PBEsol on r2SCAN+rVV10 geometries gives an antipolar Pbca HfO2 (100) slab in vacuum (6 cation layers) (indexed with a = 10.0 Å, b = 5.2 Å, c = 5.0 Å, coverage of 3 H2O per 26 Å² on each surface) (remark: not checked against measurements) an energy relative to the bulk monoclinic (P21/c) phase and free H2O at 0 K of -107.1 meV per cation and an energy of the crystal that it was cut from relative to the bulk monoclinic (P21/c) phase of 42.3 meV per cation.
scalar-relativistic ωB97M-V gives an isolated neutral Nb–Sb atom pair (lowest state found, referenced to the free atoms) (remark: not checked against measurements) an interaction energy (2.4 Å apart) of -2.090 eV.
HSE06 gives a Te substitutional on O in α-quartz O2Si [P3221, trigonal] (lowest-energy structure taken separately for each charge) (remark: not checked against measurements) a transition level above valence band (+1/0) of 2.75 eV, a pressure coefficient of the transition level's height above the valence band (+1/0) of 109 meV/GPa and a pressure coefficient of the transition level's depth below the conduction band (+1/0) of -4 meV/GPa.
r2SCAN predicts that an O atom (neighbours Ga at 1.82 Å (which has 4 O), Ga at 1.87 Å (3 O), In at 2.24 Å (6 O); 3.09 Å from the defect) at an O vacancy (charge +1; the missing O was bonded to 2 Ga and 1 Zn; nearest metals Zn at 1.8 Å, Ga at 1.8 Å, Ga at 2.8 Å, Ga at 3.7 Å and In at 3.9 Å) in amorphous InGaZnO4 with a low mass density of 5.24 g cm⁻³ (remark: not checked against measurements; a learned potential made the glass; this form is never the stable one in HSE06) has an isotropic ¹⁷O hyperfine coupling of -48.7 MHz, a principal ¹⁷O hyperfine value (smallest in size) of -37.1 MHz, a principal ¹⁷O hyperfine value (middle in size) of -37.8 MHz and a principal ¹⁷O hyperfine value (largest in size) of -71.2 MHz.
ωB97M-V/SMD//B3LYP-D4 gives HF2⁻-induced splitting of Si(OH)3-OSi(OH)3 (SiO2 model cluster) at its Si–O bond under aqueous conditions (no further explicit waters, etchant at 1 mol/L, associative path) (remark: this method missed its lab check; with so few waters the separated reactants lie too high, so the etchant seems too reactive) an electronic energy of the reactant complex relative to the separated reactants of -72.3 kJ/mol, an electronic energy of the first transition state relative to the separated reactants (Si-F forms) of -36.2 kJ/mol, an electronic energy of the intermediate relative to the separated reactants (adduct) of -61.4 kJ/mol, an electronic energy of the second transition state relative to the separated reactants (Si-O breaks and H transfer) of -28.7 kJ/mol and an electronic energy of the product complex relative to the separated reactants of -56.8 kJ/mol.
r2SCAN gives an N vacancy near the interface of Si3N4 on polar Al0.25Ga0.75N surfaces (Al0.25Ga0.75N (000-1) N-face against Si3N4, interface 2, 0.8 Å into Al0.25Ga0.75N, site bonded to 3 Ga + 1 Si) (remark: one site in one model; the same calculation in HSE06 missed its lab check) an effective correlation energy U (charge +2) of -0.53 eV, an effective correlation energy U (charge +1) of 2.37 eV, an effective correlation energy U (charge 0) of 0.23 eV and an effective correlation energy U (charge -1) of 1.12 eV.
rev-vdW-DF2 predicts that a C5H4C2H5 adsorbate layer on the ruthenium (10-15) surface (cell cross-section 1.35 nm^2) has a work function (3.0 per nm²) of 3.59 eV and a mean Bader charge per adsorbate (3.0 per nm²) of -0.37 e.
r2SCAN gives the H interstitial complexed with a Ti substitutional on Si in β-N4Si3 [P63/m, hexagonal] (charge -1, Cs symmetry, local vibrational mode: the 7th highest of 8, mostly of atoms other than the defect's H, in a phonon gap) a share of the mode's kinetic energy (on an N 2.06 Å from the defect's H, the higher in share of 2 such) of 0.19, a share of the mode's kinetic energy (on an N 2.06 Å from the defect's H, the lower in share of 2 such) of 0.16, a share of the mode's kinetic energy (on a nearby N, the highest in share of 3 such) of 0.14, a share of the mode's kinetic energy (on a nearby N, the 2nd highest in share of 3 such) of 0.06, a share of the mode's kinetic energy (on a nearby N, the 3rd highest in share of 3 such) of 0.05 and a share of the mode's kinetic energy (on a Si 1.78 Å from the defect's H, the higher in share of 2 such) of 0.04.
PBE0-D3(BJ)/SMD//B3LYP-D4 predicts that the aqueous cleavage of the Si-N bond of Si(NH2)3-NH2 (a cluster model of silicon nitride) by acetic acid (3 further explicit waters, etchant at 1 mol/L, associative path) (remark: this method missed its lab check) has a Gibbs energy of the reactant complex relative to the separated reactants (25 °C) of -5.4 kJ/mol, a Gibbs energy of the first transition state relative to the separated reactants (Si-O forms, 25 °C) of 16.3 kJ/mol, a Gibbs energy of the intermediate relative to the separated reactants (adduct, 25 °C) of -16.3 kJ/mol, a Gibbs energy of the second transition state relative to the separated reactants (Si-N breaks, 25 °C) of 7.4 kJ/mol and a Gibbs energy of the product complex relative to the separated reactants (25 °C) of -62.1 kJ/mol.
PBE0-D3(BJ)//ωB97X-D3(BJ) gives the gas-phase dissociative electron attachment e⁻ + MoO2Cl2(SMe2) → MoO2Cl(SMe2) + Cl⁻ (remark: not checked against measurements) a thermochemical threshold energy at 0 K of -0.18 eV.
PBEsol + Boltzmann transport predicts that Ag3Pt [Pm-3m, cubic] (remark: the same calculation in r2SCAN missed its lab check) has a phonon-limited resistivity at 295 K of 2.71 μΩ cm, a phonon-limited resistivity at 373 K of 3.39 μΩ cm and a phonon-limited resistivity at 673 K of 5.81 μΩ cm.
PBE0-D3(BJ) gives the gas-phase reaction Bi(NMe2)3 + H2O → Bi(NMe2)2(OH) + HNMe2 (remark: not checked against measurements; the barrier from the reactants' complex may be much higher) an activation enthalpy at 298 K (one step, from separated reactants) of -7.1 kJ/mol and an activation entropy at 298 K and 1 bar (one step, from separated reactants) of -147 J/(mol K).
r2SCAN gives an O atom (bonded to 3 Ga; 3.80 Å from the defect) at an O vacancy holding one H (charge -1; as H on metal; the missing O was bonded to 3 Ga; nearest metals Ga at 2.1 Å, Ga at 2.2 Å, Ga at 2.3 Å, Ga at 3.1 Å and Ga at 3.7 Å) in amorphous In-Ga oxide (In:Ga = 1:5) (remark: such values missed their lab check; a learned potential made the glass; metals trap two of the electrons, and in HSE06 such forms are almost never as stable as charge +1; includes a lasting rearrangement of the glass) a quadrupole coupling C_Q of ¹⁷O of 5.41 MHz and a field-gradient asymmetry η of 0.65.
LAK on r2SCAN geometries predicts that an O atom (bonded to 2 Ga and 1 Zn; 2.80 Å from the defect) at interstitial H (charge -1; as H on metal; nearest metals Zn at 1.6 Å, In at 1.9 Å, In at 3.0 Å, Zn at 3.3 Å and Zn at 3.3 Å) in amorphous In-Ga-Zn oxide (In:Ga:Zn = 2:2:1) (remark: such values missed their lab check; a learned potential made the glass; usually not the lowest form at this charge; includes a lasting rearrangement of the glass) has a quadrupole coupling C_Q of ¹⁷O of -4.64 MHz.
r2SCAN ΔSCF on r2SCAN+rVV10 geometries predicts that a Sn atom (bonded to 4 N) of intact adsorbed Sn(NMe2)4 on adsorbate-free Si(100) with buckled Si-Si dimers in a p(2×2) arrangement (surface coverage 0.85 nm⁻²) (remark: not checked against measurements; at best metastable, as a reacted form is lower) has an initial-state part of the Sn 3d5/2 shift (relative to Sn bonded to 4 N in gaseous Sn(NMe2)4) of 1.91 eV.
harmonic transition-state theory on r2SCAN+rVV10//rev-vdW-DF2 gives *CH2OH → *HCHO + *H over Pt(111) (remark: the same calculation in rev-vdW-DF2 missed its lab check on barriers) a log10 of the forward rate constant in s⁻¹ (200 °C) of 5.7, a log10 of the forward rate constant in s⁻¹ (300 °C) of 6.7, a log10 of the forward rate constant in s⁻¹ (400 °C) of 7.5 and a log10 of the backward rate constant in s⁻¹ (300 °C, per site at unit coverages) of 8.1.
harmonic transition-state theory on optB88-vdW//rev-vdW-DF2 predicts that AlF* → Al* + F* on Mo(111) (remark: the same calculation in rev-vdW-DF2 missed its lab check on barriers) has a log10 of the forward rate constant in s⁻¹ (200 °C) of 8.7, a log10 of the forward rate constant in s⁻¹ (300 °C) of 9.4, a log10 of the forward rate constant in s⁻¹ (400 °C) of 9.9, a log10 of the backward rate constant in s⁻¹ (300 °C, per site at unit coverages) of 10.6 and a log10 of the reaction probability per collision from the gas (300 °C) of 0.0.
r2SCAN+rVV10 gives BuSH adsorbed on bare RuO2(110) (molecular adsorption, coverage 0.85 nm⁻²) (remark: this method missed its lab check; the slab's magnetism is unchecked; the slab's magnetism is probably much exaggerated; at best metastable, as a reacted form is lower in r2SCAN+rVV10) an adsorption energy (negative if bound) of -2.28 eV.
scalar-relativistic r2SCAN gives an isolated pair of neutral Mg and Ti atoms (lowest electronic state found, spin-unrestricted) an expectation value of S² (0.45 Å apart) of 0.00, an expectation value of S² (0.5 Å apart) of 0.00, an expectation value of S² (0.6 Å apart) of 0.00, an expectation value of S² (0.7 Å apart) of 0.00, an expectation value of S² (0.8 Å apart) of 0.00 and an expectation value of S² (0.9 Å apart) of 6.12.
rev-vdW-DF2 gives H2O adsorbed on Si-terminated NiSi2(111) a shortest bond from adsorbate O to surface Si of 2.13 Å and a O-H bond length within the adsorbate of 0.98 Å.
r2SCAN predicts that a Ni substitutional on Ge in rutile GeO2 (lowest-energy structure taken separately for each charge) (remark: not checked against measurements) has a transition level above valence band (-1/-2) of 1.77 eV, a pressure coefficient of the transition level's height above the valence band (-1/-2) of 24 meV/GPa and a pressure coefficient of the transition level's depth below the conduction band (-1/-2) of 27 meV/GPa.
r2SCAN gives a P-site vacancy complexed with an In-site vacancy in zinc-blende InP (charge state 0) (remark: such values missed their lab check, which had only other elements; one k-point can split like atoms by about 0.3 eV) an initial-state P 2p binding-energy shift from the perfect crystal (mean over 3 atoms 2.9 Å from the defect's centre) of -0.61 eV, an initial-state In 3d binding-energy shift from the perfect crystal (mean over 3 atoms 3.7 Å from the defect's centre) of 0.76 eV, an initial-state In 3d binding-energy shift from the perfect crystal (mean over 6 atoms 4.3 Å from the defect's centre) of -0.23 eV, an initial-state In 3d binding-energy shift from the perfect crystal (mean over 3 atoms 5.1 Å from the defect's centre) of -0.30 eV and an initial-state P 2p binding-energy shift from the perfect crystal (mean over 2 atoms 5.3 Å from the defect's centre) of 0.36 eV.
transition-state theory on r2SCAN+rVV10 predicts that the reaction O-AlEt2* + H2O → O-AlEt(OH)* + C2H6 (co-reactant's ligand exchange; following O-H* + AlEt3 → O-AlEt2* + C2H6; the grafted Al is bonded to one O and one OH of the surface) on hydroxyl-covered α-Al2O3(0001) surface bearing 15.3 bridging OH groups nm⁻² (periodic surface cell, 1.37 nm²) (remark: this method missed its lab check on barriers) has a log10 of the rate of crossing the barrier in s⁻¹ (from the gas at 1 Torr, per free site, 100 °C) of 3.2, a log10 of the rate of crossing the barrier in s⁻¹ (from the gas at 1 Torr, per free site, 200 °C) of 3.0, a log10 of the rate of crossing the barrier in s⁻¹ (from the gas at 1 Torr, per free site, 300 °C) of 2.8, a log10 of the rate of crossing the barrier in s⁻¹ (from the gas at 1 Torr, per free site, 400 °C) of 2.7, a log10 of the rate constant of crossing the barrier in s⁻¹ (from the adsorbed state, 100 °C) of 5.0 and a log10 of the rate constant of crossing the barrier in s⁻¹ (from the adsorbed state, 200 °C) of 6.5.
LAK on r2SCAN geometries predicts that an O atom (bonded to 5 Zn; 3.81 Å from the defect) at an O vacancy (charge +2; the missing O was bonded to 1 Ga and 2 Zn; nearest metals Zn at 2.0 Å, Ga at 2.0 Å, Zn at 2.5 Å, Zn at 3.2 Å and Ga at 3.2 Å) in amorphous Ga-Zn mixed oxide with a molar Ga-to-Zn ratio of 1:5 (remark: such values missed their lab check; a learned potential made the glass) has a quadrupole coupling C_Q of ¹⁷O of -1.01 MHz.
rev-vdW-DF2 predicts that CNH2/TiSi(210) (Si termination, lattice parameters b < c < a) (remark: this method missed its lab check) has a formation energy (against CH4(g), NH3(g) and H2(g)) of 1.22 eV.
PBE0-D3(BJ)//ωB97X-D3(BJ) gives the gas-phase dissociation Ge(CH2SiMe3)Cl3 → Ge(CH2SiMe3)Cl2 + Cl (remark: not checked against measurements) a bond dissociation energy at 0 K of 3.93 eV.
PBEsol ΔSCF on r2SCAN+rVV10 geometries predicts that an O atom (bonded to C, and to 2 Rh of the surface) of intact adsorbed acetone on clean (111) surface of rhodium (surface coverage 1.01 nm⁻²) has a core-level O 1s binding energy (from the Fermi level, calibrated to one measured line) of 530.69 eV.
r2SCAN predicts that polar orthorhombic (Pca21) Hf0.5Zr0.5O2 with Ba on 6.25% of the cation sites and compensating vacancies on 3.12% of the O sites ((111) film at -2% biaxial strain, one quasi-random Hf15Zr15Ba2O62 cell, single domain, axis 1 the long one and 3 along the polarization as counted from fluorite) (remark: not checked against measurements) has an elastic constant C11 of 370 GPa, an elastic constant C22 of 329 GPa, an elastic constant C33 of 338 GPa, an elastic constant C23 of 104 GPa, an elastic constant C13 of 114 GPa and an elastic constant C12 of 140 GPa.
DLPNO-CCSD(T)/CBS//B3LYP-D4 plus ωB97M-V/SMD solvation gives the cleavage of the Ga–P bond by HF in water for the Ga(OH)2(H2O)-PH2 cluster model of GaP (3 additional explicit H₂O, etchant at 1 mol L⁻¹, path starting with binding of the new group at the metal center) (remark: this method missed its lab check; the change with temperature is unreliable; the metal has fewer neighbors than in many solids, so may react far more easily than its film; the metal may hold too few waters; ωB97M-V's barriers on metals are below measured ones) a log10 of the Eyring rate per bond in s⁻¹ (80 °C, 1 mol/L of etchant) of 1.2.
HSE06 gives missing O atom with H added, near the boundary of amorphous HfO2 on amorphous InGaZnO4 (in the amorphous InGaZnO4, 1.0 Å away from interface 1) (remark: one site in one model; includes a wider rearrangement of the stack; a lower structure may be missing; the passivant doesn't stay bonded at the defect; not checked against measurements) a passivation reaction energy (negative if exothermic) exchanging atoms with H2 molecules (Fermi level at mid-gap of amorphous InGaZnO4) of -2.11 eV.
RPBE//r2SCAN+rVV10 predicts that the reaction OH(surface) + HCl(g) → Cl(surface) + H2O(g) on hydroxylated anatase TiO2(001) surface bearing 4.7 terminal OH/nm², after 4.7 OH/nm² were substituted by Cl (1.28 nm^2 surface supercell) (remark: not checked against measurements) has a mean reaction energy (from zero up to this coverage) of 0.08 eV and a mean reaction energy (from 3.1 per nm² up to this coverage) of 0.24 eV.
rev-vdW-DF2 with HSE06 band edges predicts that a Ta substitutional on Ba in tetragonal perovskite BaO3Ti (atoms exchanged with reservoirs of the pure elements) (remark: the perfect host is probably unstable at 0 K; not checked against measurements) has a formation energy with Fermi level in mid gap of 0.45 eV and a most stable charge with Fermi level in mid gap of 3 e.